According to PET-OMat-S (machine-learned potential), Ge3 N8 Si1 Sn2 [R3m] ([0001] axis strained uniaxially by -1.5%) has an average volume per atom of 11.0 Å³/atom.

At the PBEsol level, Zr2VC2N [I4/mmm] shows a second-order elastic constant C13 of 107.7 GPa, a second-order elastic constant C33 of 593.8 GPa, a second-order elastic constant C44 of 161.9 GPa, a largest atomic spin magnetic moment of 0.173 Bohr magnetons, an orientationally averaged unscreened plasma frequency of 4.901 eV and an in-plane Drude plasma frequency of 4.490 eV.

According to PET-OMat-S (machine-learned potential), Al1 Co4 Ti3 [Im-3m] has a ΔE_f of -0.48 eV per atom.

According to vdW-DF-cx, cesium dichlorobromide [R-3m] has a bulk modulus K of 13 GPa.

According to PBEsol, Bi6 Ca1 In3 Sr2 [C2/m] has an average volume per atom of 29.5 Å³/atom.

According to LDA, Ca2 I1 P1 [R-3m] has a shear modulus (VRH average) of 25.89 GPa, a VRH Young's modulus of 64.21 GPa, a second-order elastic constant C11 of 83.55 GPa, a second-order elastic constant C12 of 23.77 GPa and a second-order elastic constant C13 of 24.00 GPa.

At the r²SCAN level, Ga2 Ni2 Sn1 [P-3m1] shows a bulk resistivity at room temperature of 11.3 uOhm cm.

According to OFR2, Cd2B [P-3m1] has a ΔE_f of 0.25 eV per atom.

According to PET-OMAD-S (machine-learned potential), B1 Ga5 In1 Sb7 [R3m] has a lowest zone-center optical phonon frequency (negative if imaginary) of 22.28 cm-1.

At the r²SCAN level, Ge2BiGaTe5 [Cm] shows a hole effective mass (harmonic mean over directions) of 0.276 m0.

According to HSEsol, Au2Ag3 [I4/mmm] (at 3 GPa) has a computed bandgap energy of 0.00 eV.

At the LDA level, Ga1 Ni1 Zn1 [Amm2] shows an average volume per atom of 14.1 Å³/atom.

At the optB88-vdW level, Al4 As2 P1 Sb1 [P-4m2] shows an average volume per atom of 24.3 Å³/atom.

According to HSE06, Ag1 Br3 [R-3m] (remark: without LO-TO splitting) has a top zone-centre optical mode of 185 cm-1.

As measured, unstrained NiMn (L1_0, P4/mmm) has a band gap of 0 eV (a metal, no gap). According to PBEsol, CsCl-type NiMn ([111] axis strained uniaxially by +4.5%) has a computed bandgap energy of 0.00 eV.

According to r²SCAN, As4 Cd2 Si1 Sn1 [I-42m] ([100] axis strained uniaxially by +2.4%) has a lowest zone-center optical phonon frequency (negative if imaginary) of 49.20 cm-1.

At the TM level, Ni6SiSb [P4/mmm] shows a density of electronic states g(E) within roughly 0.2 eV on either side of the Fermi level of 0.540 states/eV per atom.

According to DD-r²SCANH, Ca2 O8 Sn3 [C2/m] ([010] axis strained uniaxially by +1%) has a computed minimum direct energy gap of 5.984 eV.

According to MACE-MPA-0 (machine-learned potential), ordered Mo0.75W0.25O3 [P4] has an average volume per atom of 14.5 Å³/atom.

At the r²SCAN level, Cd1 Mg2 S5 Zn2 [I-4m2] (-1.5% biaxial strain parallel to (001)) shows an ε(0) of 7.7.

According to r²SCAN, zirconium monosilicide [Fm-3m] has a density of electronic states g(E) within roughly 0.2 eV on either side of the Fermi level of 0.218 states/eV per atom, an average Fermi velocity of 4.669 10⁵ m/s, a shear modulus (VRH average) of 49.97 GPa, a VRH Young's modulus of 131.1 GPa, a second-order elastic constant C11 of 263.2 GPa and a second-order elastic constant C12 of 42.54 GPa.

At the r²SCAN level, Al1 Zn3 [Pm-3m] shows a ρ_ab (phonon-limited, 300 K) of 4.409 uOhm cm, a phonon-limited electrical resistivity ρ_c at 300 K of 4.461 uOhm cm, an electron-phonon coupling constant λ of 0.505 and an electron mean free path at 300 K of 14.06 nm.

According to r²SCAN, Sc1 Ti7 [P-6m2] has a D_calc of 4.376 g/cm³, a mean nearest-neighbor separation of 2.894 Å, a unit-cell parameter a of 5.974 Å, a lattice parameter c of 4.666 Å, a Ti–neighbour distance averaged over the 12 closest atoms of 2.942 Å and a Sc–neighbour distance averaged over the 12 closest atoms of 2.961 Å.

According to PBEsol, Ag1 Al1 Mg2 Te4 [I-42m] has a hole effective mass (harmonic mean over directions) of 0.380 m0, a shear modulus (VRH average) of 13.68 GPa, a VRH Young's modulus of 37.01 GPa, a second-order elastic constant C11 of 53.70 GPa and a second-order elastic constant C12 of 36.49 GPa.

According to HSE06, Au5 Pd1 [Cmmm] has a computed bandgap energy of 0.00 eV.

According to LDA, Bi1 In1 Mg1 [F-43m] has a bulk modulus K of 43 GPa.

According to r²SCAN, Cu2 La1 Zn3 [P6/mmm] has a bulk resistivity at room temperature of 18.8 uOhm cm.

At the r²SCAN+SOC level, Eu1 Mn2 Sb2 [P-3m1] (remark: not the ground state) shows a density of electronic states g(E) within roughly 0.2 eV on either side of the Fermi level of 1.096 states/eV per atom, a largest atomic spin magnetic moment of 6.523 Bohr magnetons and a largest absolute orbital contribution to an atom's magnetic moment of 0.292 Bohr magnetons.

At the PBEsol level, Ba1 F6 V2 [P-31m] (remark: not the ground state; without LO-TO splitting) shows a top zone-centre optical mode of 426 cm-1.

According to PET-MAD-S 1.6 (machine-learned potential), Al1 Bi1 F6 [R-3] (remark: doubtful: it relaxed to a cell whose proportions differ from the given one's by over 8%) has a shear modulus (VRH average) of 21.38 GPa, a VRH Young's modulus of 48.11 GPa, a second-order elastic constant C11 of 45.22 GPa, a second-order elastic constant C12 of -8.16 GPa, a second-order elastic constant C13 of 18.86 GPa and a second-order elastic constant C33 of 68.59 GPa.

According to HSE06, Co1 Ga5 La1 [P4/mmm] has a ΔE_f of -0.37 eV per atom.

According to PBEsol0+SOC, Ge1 N4 Sn1 Zn2 [I-4] ([001] axis strained uniaxially by +0.5%) has a computed bandgap energy of 2.61 eV.